Calculated properties

Rh2CrAl (Fm-3m) | DFT-r2SCAN | Rh–Al nearest-neighbor distance 2.60 Å | Rh–Cr nearest-neighbor distance 2.60 Å
cubic BInIr₃ (Pm3̄m, cubic) | DFT-r2SCAN | Ir–B nearest-neighbor distance 2.07 Å | Ir–In nearest-neighbor distance 2.93 Å
Sr2PdAu3Al4 (P-4m2) | DFT-r2SCAN | Au–Al nearest-neighbor distance 2.55 Å | Pd–Al nearest-neighbor distance 2.55 Å | Sr–Pd nearest-neighbor distance 3.40 Å
triclinic C₄H₂₀N₁₈O₂ (P1̄, triclinic) | r2SCAN+rVV10 | H–O nearest-neighbor distance 0.98 Å | H–N nearest-neighbor distance 1.01 Å | nearest-neighbour N–N distance 1.31 Å | C–N nearest-neighbor distance 1.33 Å
orthorhombic CHf₃Pd (Cmcm, orthorhombic) | DFT-r2SCAN | Hf–C nearest-neighbor distance 2.27 Å | Hf–Pd nearest-neighbor distance 2.77 Å
ScCrPd6 (P4/mmm) | DFT-r2SCAN | Cr–Pd nearest-neighbor distance 2.77 Å | nearest-neighbour Pd–Pd distance 2.77 Å | Sc–Pd nearest-neighbor distance 2.78 Å
rhombohedral IrSr₂Zn (R3m, rhombohedral) | r2SCAN+rVV10 | Ir–Zn nearest-neighbor distance 2.50 Å | Sr–Ir nearest-neighbor distance 3.18 Å | Sr–Zn nearest-neighbor distance 3.18 Å
hexagonal GaMgTm (P6̄2m, hexagonal) | DFT-r2SCAN | Mg–Ga nearest-neighbor distance 2.76 Å | Tm–Ga nearest-neighbor distance 3.05 Å
Cu2Fe3Sb(PO4)6 (P1) | r2SCAN+U | P–O nearest-neighbor distance 1.50 Å | Fe–O nearest-neighbor distance 1.91 Å | Sb–O nearest-neighbor distance 1.92 Å | Cu–O nearest-neighbor distance 1.97 Å
monoclinic Cl₄KTlZn (P2₁/m, monoclinic) | r2SCAN+rVV10 | Zn–Cl nearest-neighbor distance 2.23 Å | K–Cl nearest-neighbor distance 3.09 Å | Tl–Cl nearest-neighbor distance 3.17 Å
tetragonal Co₂ScTi₂ (I4/mmm, tetragonal) | DFT-r2SCAN | nearest-neighbour Co–Co distance 2.15 Å | Ti–Co nearest-neighbor distance 2.42 Å | Sc–Co nearest-neighbor distance 3.07 Å
orthorhombic MgSc₂Sn₂ (Cmc2₁, orthorhombic) | DFT-r2SCAN | Mg–Sn nearest-neighbor distance 2.73 Å | Sc–Sn nearest-neighbor distance 2.98 Å
cubic PtSnTh (F4̄3m, cubic) | DFT-r2SCAN | Pt–Sn nearest-neighbor distance 2.94 Å | Th–Pt nearest-neighbor distance 2.94 Å
monoclinic AgCl₆CsOs (C2, monoclinic) | r2SCAN+rVV10 | Os–Cl nearest-neighbor distance 2.32 Å | Ag–Cl nearest-neighbor distance 2.68 Å | Cs–Cl nearest-neighbor distance 3.37 Å
tetragonal B₂Co₅Sc₂Ti (P4/mbm, tetragonal) | DFT-r2SCAN | Co–B nearest-neighbor distance 2.07 Å | Ti–Co nearest-neighbor distance 2.53 Å | Sc–B nearest-neighbor distance 2.54 Å
rhombohedral FeLi₂O₆Os (R3, rhombohedral) | r2SCAN+U | Os–O nearest-neighbor distance 1.85 Å | Fe–O nearest-neighbor distance 1.95 Å | Li–O nearest-neighbor distance 1.95 Å